Formula; Symmetry; Case; Theory; Remark; Result; expt.
InGaZnO4 (amorphous, quench rate = 270 K/ps); -; In atom (bonded to 5 O at 2.06 to 2.23 Å), pristine, quenched model 5; r²SCAN with semicore states; "such values missed their lab check, which had only other elements; a learned potential made the glass"; quadrupole coupling C_Q of ¹¹⁵In 406 MHz; -
gaseous BCl2(OtBu); -; name: (tert-butoxy)dichloroborane; binary-encounter-Bethe (BEB) theory on Hartree-Fock orbitals with an ωB97M-V threshold; not checked against measurements; "electron-impact ionization rate coefficient (Maxwellian electrons, kT = 2 eV) 2e-16 m³/s; electron-impact ionization rate coefficient (Maxwellian electrons, kT = 3 eV) 2.2e-15 m³/s; electron-impact ionization rate coefficient (Maxwellian electrons, kT = 5 eV) 1.8e-14 m³/s; electron-impact ionization rate coefficient (Maxwellian electrons, kT = 10 eV) 1.1e-13 m³/s"; -
P1 Ta1; I41md; isolated [110] wire in vacuum, 0.92 nm in diameter,, 20-atom Ta10P10 repeat unit; DFT-r2SCAN; -; "share of the bulk's bonds lost in the ideal cut (bonds of up to 3.03 Å) 23 %; share of undercoordinated atoms in the ideal cut 70 %"; -
gas-phase dissociative ionization e⁻ + BMeBr2 → BBr2⁺ + CH3 + 2 e⁻; -; -; ωB97M-V//ωB97X-D3(BJ); not checked against measurements; thermochemical threshold energy at 0 K 11.58 eV; -
MoO2I2 adsorbed on the Si-terminated Mo5Si3(110) surface; -; -; rev-vdW-DF2; -; "shortest bond from adsorbate Mo to surface Si 2.45 Å; shortest bond from adsorbate Mo to surface Mo 2.94 Å; shortest bond from adsorbate I to surface Mo 2.84 Å; shortest bond from adsorbate O to surface Si 1.65 Å; shortest bond from adsorbate O to surface Mo 2.00 Å; longest Mo-I bond length within the adsorbate 3.04 Å"; -
gas-phase reaction TeEt2 → TeHEt + C2H4; -; -; r²SCAN-D4//PBE0-D3(BJ); "not checked against measurements; the program warned about an electronic state"; activation enthalpy at 298 K (one step) 213.7 kJ/mol; -
substrate-free HfO2 film 5 cation layers thick, cut parallel to the (111) plane of the non-polar Pbcn crystal; -; 2 adsorbed H2O per face per 48 Å² surface unit cell, indices based on a 4.9 × 5.7 × 5.2 Å unit cell; r²SCAN+rVV10; "not checked against measurements; sensitive to the arrangement of H"; "magnitude of the difference between its faces' vacuum levels 0.00 eV; change in ionisation energy from the bare film (from the bulk band edge, mean of both faces) -0.11 eV"; -
diamond cubic Si; -; carbon-vacancy complex (v_Si–C_Si), charge +1, spin 1/2, about C3v symmetry, nucleus: Si with 3 Si at 2.34 to 2.37 Å, 4.34 Å from the atom with the most spin, mean of 3 alike; DFT-HSE06; "sensitive to the k-mesh; rough, as it's sensitive to the k-mesh; the isotropic part lacks core polarization"; "principal ²⁹Si hyperfine value (smallest in size) -2.64 MHz; principal ²⁹Si hyperfine value (middle in size) -3.03 MHz; principal ²⁹Si hyperfine value (largest in size) -6.56 MHz"; -
(101) facet of SiO2 (α-cristobalite) terminated by NH2 at an areal density of 4.9 nm⁻²; -; band of the antisymmetric N-H stretch of NH2 bonded to Hf and Si (one mode per cell) at the reacting site after the step N-H* + HfCl4 → N-HfCl3* + HCl, cell area 1.6 nm²; HSE06-D3(BJ); "not checked against measurements; one of several forms of this termination; the product may have lower forms"; infrared intensity (per cell, field normal to the surface) 11 km/mol; -
Mo(C6H6)2 bound to hydroxylated monoclinic ZrO2(-111), areal density of bridging OH 4.5/nm²; -; undissociated, 0.75 molecules/nm²; r²SCAN+rVV10; -; "deformation energy of the surface 0.12 eV; deformation energy of the adsorbate 0.04 eV; interaction energy of the deformed adsorbate and surface -1.08 eV; nonlocal dispersion term of the adsorption energy -0.55 eV"; -
clean Ru(0001) surface; -; reaction thiophene → C4H3S* + H* (by C-H scission), 1.01 nm² supercell, gas pressure 10 Pa; transition-state theory on rev-vdW-DF2//r²SCAN+rVV10; "this method missed its lab check on sticking probabilities; with estimated vibrations"; "Arrhenius activation energy of the reaction from the adsorbed state (250 °C) 0.73 eV; log10 of the rate constant of the reaction from the adsorbed state in s⁻¹ (250 °C) 6.5; log10 of the reverse rate constant in s⁻¹ (250 °C) 8.1; log10 of the reaction probability per collision (250 °C) 0.0"; -
one K interstitial in hydrogenated amorphous silicon carbide, a-SiC:H, at 42% H; -; charge state +1, averaged over cells; HSE06 on r²SCAN geometries; "not checked against measurements; the glass is a bond-switching model"; barrier to migrate 10 Å from its lowest site 1.65 eV; -
TiF3; Pm-3m; -; r²SCAN+rVV10//rev-vdW-DF2; "not checked against measurements; open d shells are described poorly without a U"; formation energy -3.67 eV/atom; TiF3 (R-3c): formation enthalpy -1435 kJ/mol, or -3.718 eV/atom (298 K)
intermediate of the gas-phase ligand exchange Pt(MeCp)(CH3)3 + AlH(CH3)2 → PtH(MeCp)(CH3)2 + Al(CH3)3; -; singlet, both breaking and forming bonds present; ωB97X-D3(BJ); -; "Al-C distance (bond that the reaction forms) 2.23 Å; Al-C Mayer bond order (bond that the reaction forms) 0.50"; -
β-WB; Cmcm; axes c < a < b; RPBE + Boltzmann transport with electron-phonon scattering; the same calculation in r2SCAN missed its lab check on Hall coefficients for a constant mean free path; "ordinary weak-field Hall coefficient at 295 K (negative if electron-like) (field along a) -0.827 ×10⁻¹⁰ m³/C; ordinary weak-field Hall coefficient at 295 K (negative if electron-like) (field along b) -0.853 ×10⁻¹⁰ m³/C; ordinary weak-field Hall coefficient at 295 K (negative if electron-like) (field along c) -1.93 ×10⁻¹⁰ m³/C; ordinary weak-field Hall coefficient at 295 K (negative if electron-like) (averaged over directions) -1.20 ×10⁻¹⁰ m³/C; phonon-limited Hall mobility at 295 K (from the means over directions) 8.2 cm²/(V s)"; -
a-Al2O3/a-InGa3Zn2O8 interface with a nearby oxygen vacancy; -; at a depth of 1.2 Å in amorphous Al2O3 from interface 1, with 2 Al and 1 Ga nearest neighbors, E_F = E_VBM of a-InGa3Zn2O8, relative to molecular O2; HISS; "one site in one model; not checked against measurements"; formation energy (charge 0) 5.59 eV; -